Sn2SiC (space group P-6m2) by DFT-LDA (remark: doubtful: it relaxed to a cell whose proportions differ from the given one's by over 8%) -> volume 23.4 Å³/atom
ZrTi₂NiSi₄ (space group Pmm2) by LDA (VWN) -> density of states within about 0.2 eV of the Fermi level 0.663 states/eV per atom